Cu2 O3 Pb1 (No. 65)
functional: PBEsol+DMFT
largest lasting magnetic moment of any d shell in the paramagnetic regime: 0.785 μ_B
largest instantaneous d-shell moment m_inst: 0.920 μ_B

Nb1 Ru3 Ta1 Zr1 (No. 99)
functional: PBEsol+DMFT
largest lasting magnetic moment of any d shell in the paramagnetic regime: 0.152 μ_B
largest instantaneous d-shell moment m_inst: 1.722 μ_B
quasiparticle mass enhancement 1/Z: 1.131

Ag1 Pd1 Pt1 Ta1 (No. 119)
functional: PBEsol+DMFT
largest lasting magnetic moment of any d shell in the paramagnetic regime: 0.007 μ_B
largest instantaneous d-shell moment m_inst: 0.777 μ_B
quasiparticle mass enhancement 1/Z: 1.005

VS2 (R-3m), +1.6% biaxial strain in the (0001) plane, other dimensions held
functional: PBEsol+DMFT
largest lasting magnetic moment of any d shell in the paramagnetic regime: 0.423 μ_B
largest instantaneous d-shell moment m_inst: 1.829 μ_B
quasiparticle mass enhancement 1/Z: 1.429

RhPtAl2 (Fm-3m)
functional: PBEsol+DMFT
largest lasting magnetic moment of any d shell in the paramagnetic regime: 0.117 μ_B
largest instantaneous d-shell moment m_inst: 1.108 μ_B
quasiparticle mass enhancement 1/Z: 1.089

S4 Se2 V1 Zr2 (No. 12)
functional: PBEsol+DMFT
largest lasting magnetic moment of any d shell in the paramagnetic regime: 1.118 μ_B
largest instantaneous d-shell moment m_inst: 1.949 μ_B
quasiparticle mass enhancement 1/Z: 1.964

NbWSi2C4 (P3m1)
functional: PBEsol+DMFT
largest lasting magnetic moment of any d shell in the paramagnetic regime: 0.099 μ_B
largest instantaneous d-shell moment m_inst: 1.629 μ_B
quasiparticle mass enhancement 1/Z: 1.024

gamma′-Ni3Al (No. 221)
functional: PBEsol+DMFT
largest lasting magnetic moment of any d shell in the paramagnetic regime: 0.150 μ_B
largest instantaneous d-shell moment m_inst: 0.999 μ_B
quasiparticle mass enhancement 1/Z: 1.655